Cr₃Ta₄C₇ (space group #146), F at the C position (site 3 of 3), 14.3% F-doped by optB86b-vdW → DOS within ~0.4 eV of EF 0.505 states/eV per atom, spin polarisation near the Fermi level 20.03 %, M_tot per cell 4.81 Bohr magnetons, largest atomic spin magnetic moment 1.685 Bohr magnetons
RbMgCrBr6 (space group P312) by HSE06 → magnetic moment per atom 0.33 Bohr magnetons per atom
GaIn₅As₂Sb₄ (space group #5) by r²SCAN → formation enthalpy -0.27 eV atom⁻¹
ZnCdSeTe (space group #1) by PBE0+SOC → computed widest band gap in the vicinity of the Fermi level 1.893 eV, computed energy of the lowest unoccupied state relative to the highest occupied state 1.893 eV
Nb2FePd (space group P4/mmm), (110) surface, 7.9 Å film by r²SCAN → DOS within ~0.2 eV of EF 0.812 states/eV per atom
Bi4Sb2SeTe8, neutral Bi vacancy (next to 2 Se and 4 Te) in a sheet, 30-atom cell by MS1 → computed energy of the lowest unoccupied state relative to the highest occupied state 0.000 eV
Bi₃Ca₉N₂ (space group #164), neutral C at an interstitial site, 28-atom host supercell by LDA → DOS within ~0.4 eV of EF 0.199 states/eV per atom
W₈Ta₄PS₁₉Se₄ (space group #1) by r2SCAN+D3(BJ) → lattice parameter a 9.110 Å, cell parameter along the b axis 9.124 Å, unit cell dimension c 10.19 Å
Pd₈Pt₄Ba (space group #12) by r²SCAN → lattice parameter a 10.60 Å, cell parameter along the b axis 9.186 Å, unit cell dimension c 5.283 Å
Bi₈Ag₃Ca₄ (space group #115), neutral Bi antisite on the Ag site (site 2 of 3), 30-atom cell, μi = μi(pure element) by PBEsol (remark: doubtful) → formation energy E_f 0.42 eV
Pd₄MgSr₂Sb₃ (space group #115) by r2SCAN+SOC → DOS within ~0.4 eV of EF 0.409 states/eV per atom
(010) ZnSrO₂ surface (space group #62), 8.3 Å slab by r²SCAN → electron affinity χ 2.27 eV
AlPrGe (space group #109) by r²SCAN → formation enthalpy -0.85 eV atom⁻¹
AgCuF6 (space group R-3), (10-10) surface, 4.5 Å film by HISS → computed band gap Eg 3.02 eV
AlZn₂PdPt₂Ti₃ (space group #38) by PBEsol → DOS within ~0.4 eV of EF 0.642 states/eV per atom
sanguite (CuKCl₃), (001) facet, 8.6 Å slab by r²SCAN (remark: not the ground state; doubtful) → ionisation energy 6.52 eV